Calculated properties

crystal; space group; case; functional; remark; result; experiment
PbHgSSe; Pmm2; at 1.5 GPa; PBE+D3; doubtful; V/N 24.5 Å^3/atom; -
ordered Sn0.5Si0.25Ge0.25Se2; -; isolated sheet, +4.8% biaxial strain in its plane; DFT (LDA); -; ionization potential 6.25 eV; -
HfMo; Cmmm; -; DFT-PBE; -; ΔHf 0.10 eV atom⁻¹; -
AlGaNAs; R3m; -; PET-OMat-S (machine-learned potential); -; V/N 19.2 Å^3/atom; -
1T-TiSSe; P3m1; -; rev-vdW-DF2; -; compression modulus 38 GPa; -
Mg2Si; Fm-3m; -; DFT-r2SCAN; -; "density 2.001 g cm⁻³; average distance from each atom to its closest neighbor 2.745 angstrom; lattice parameter a 6.338 angstrom; average nearest-neighbor distance at the 4-coordinate Mg site 2.745 angstrom"; density = 2 g/cm³ (antifluorite), a = 6.35 Å (cF12)
FeNiB2; P21/c; -; DFT-PBEsol; -; V/N 7.7 Å^3/atom; -
ZrTiNb4N6; C2; at 6 GPa; WC; -; density of states N(E) averaged over approximately EF ± 0.4 eV 0.374 states/eV per atom; -
ZrGe2S2O4; P1; -; SevenNet-l3i5 (machine-learned potential); -; ΔHf -1.56 eV atom⁻¹; -
ordered HfS0.5SeTe0.5; P3m1; +1.2% biaxial strain in the (0001) plane; PBE+D3(BJ); -; V/N 25.0 Å^3/atom; -
Nb3AsP2; Cm; +3% biaxial strain in the (001) plane; DFT-PBEsol; -; V/N 16.6 Å^3/atom; -
HfTiNb2O8; I-42m; -; mBJ; -; maximum atom-resolved spin moment 0.899 Bohr magnetons; -